addition reaction Ta((CH₃)₃CN)(N(CH₃)₂)3 + BCl₃ → Ta(BCl₂NC(CH₃)₃)(N(CH₃)₂)3Cl in the gas phase by r²SCAN-D4//ωB97X-D3(BJ) (remark: not checked against measurements; a lower saddle may exist) → enthalpy of the singlet transition state for step 2 of 2 relative to the separated reactants at 298 K -113.1 kJ mol⁻¹
gas-phase reaction between MoOCl₃ and BCl₃ yielding the addition product Mo(BCl₂O)Cl₄ by PBE0-D3(BJ)//ωB97X-D3(BJ) (remark: not checked against measurements) → relative enthalpy of the transition state at 298 K, doublet path, step 2/2, versus separated reactants -23.7 kJ mol⁻¹
vapor-phase conversion of CrO₂Cl₂ and AlH(CH₃)₂ into CrH(O)₂Cl and Al(CH₃)₂Cl by exchange of ligands by CCSD(T)//ωB97X-D3(BJ) (remark: not checked against measurements; one step's saddle wasn't found in DFT; its basis overbinds saddles with such heavy atoms, so the barrier is probably too low) → enthalpy of the singlet transition state for step 1 of 2 relative to the separated reactants at 298 K -17.8 kJ mol⁻¹
vapor-phase conversion of Ta(CH₃O)₅ and SiH₂Cl₂ into Ta(CH₃O)₄Cl and SiH₂ClOCH₃ by exchange of ligands by ωB97M-V//ωB97X-D3(BJ) (remark: not checked against measurements) → enthalpy of the singlet transition state for step 2 of 2 relative to the separated reactants at 298 K -37.8 kJ mol⁻¹
gas-phase reaction Cu(acac)2 + Al(C₂H₅)₃ → Cu(C₂H₅)(acac) + Al(C₂H₅)₂(acac), acac: acetylacetonate by PW6B95-D3(BJ)//ωB97X-D3(BJ) (remark: not checked against measurements; a far lower saddle may exist) → relative enthalpy of the transition state at 298 K, doublet path, step 1/2, versus separated reactants -27.5 kJ mol⁻¹
gas-phase protolysis Ru(C2H5)Cp(CO)2 + H2O2 → Ru(OOH)Cp(CO)2 + C2H6 by PW6B95-D3(BJ)//ωB97X-D3(BJ) (remark: the same calculation in ωB97M-V missed its lab check on activation energies) → enthalpy of the singlet transition state for step 1 of 2 relative to the separated reactants at 298 K 158.5 kJ mol⁻¹
vapor-phase conversion of MoOF₄ and BCl₃ into MoOClF₃ and BCl₂F by exchange of ligands by CCSD(T)//ωB97X-D3(BJ) (remark: not checked against measurements; its basis overbinds saddles with such heavy atoms, so the barrier is probably too low) → enthalpy of the singlet transition state for step 2 of 2 relative to the separated reactants at 298 K 5.1 kJ mol⁻¹
the gas-phase ligand exchange Rh(EtCp)(cod) + AlH3 → RhH(cod) + AlH2(EtCp), cod: 1,5-cyclooctadiene by r²SCAN-D4//ωB97X-D3(BJ) (remark: not checked against measurements; one step's saddle wasn't found in DFT) → enthalpy of the singlet transition state for step 1 of 2 relative to the separated reactants at 298 K 2.2 kJ mol⁻¹